Computed values

We ran r2SCAN+rVV10 on substitutional As on the Te site (site 4 of 5) in Mo2 S1 Se2 Te5 W2 (space group Cm) (site fraction 1/10) and found that its substitution energy is 0.62 eV.
When Ti substituting for Hf in HfNbC2 (space group Pmmm) (under +0.8% of biaxial strain in the (100) plane ({110} on the underlying cubic axes), 1 in 8) is calculated with DFT-LDA (remark: doubtful: it includes the strain energy of another functional's geometry), the substitution energy is 0.48 eV.
We ran PBE+D3(BJ) on substitutional P on the S site in demicheleite-(Cl) (bismuth sulfochloride) (site fraction 1/8) and found that its substitution energy is 2.44 eV.
When substitutional Y on the Sr site in Pt2 Sr1 (space group Fd-3m) (site fraction 1/8) is calculated with r2SCAN meta-GGA, the substitution energy is -0.54 eV.
When substitutional Sn on the Nb site in Nb1 S4 Sb1 (space group P-6m2) (site fraction 1/4) is calculated with PBE+D3(BJ), the substitution energy is 3.45 eV.
When substitutional Sb on the Cd site in Cd1 Mg1 O3 Zn1 (space group Imm2) (site fraction 1/5) is calculated with GGA-PBE, the substitution energy is 1.08 eV.
When Hf substituting for Bi in Ba2BiTaO6 (space group R-3) (1 in 4) is calculated with GGA-PBE (remark: doubtful), the substitution energy is -4.81 eV.
We ran r2SCAN meta-GGA on substitutional Hg on the Al site in Al1 B2 P3 (space group Cmc21) (site fraction 1/12) (remark: doubtful: it includes the strain energy of another functional's geometry) and found that its substitution energy is 2.66 eV.